Calculated properties

compound; space group; functional; result
tetragonal CsZnIn2Br5; I4/mcm; r²SCAN+rVV10; "5p-projected electron count per Cs site in the occupied bands 6.0; occupied Cs 5p band centre relative to the VBM -7.42 eV; 3d-projected electron count per Zn site in the occupied bands 10; occupied Zn 3d band centre relative to the VBM -6.66 eV; 5s-projected electron count per In site in the occupied bands 1.9; occupied In 5s band centre relative to the VBM -2.40 eV"
orthorhombic Ag2SbSeS2; Cmc2_1; r²SCAN+rVV10; "Bader partial charge averaged over Ag sites 0.41 e; Bader partial charge averaged over Sb sites 1.22 e; Bader partial charge averaged over Se sites -0.56 e; Bader partial charge averaged over S sites -0.75 e"
hexagonal VMoS4; P-6m2; HSE06; calculated band gap 0.23 eV
trigonal Rb3Sc(BO3)2; P-3m1; r²SCAN; VB1–VB2 splitting 0.30 eV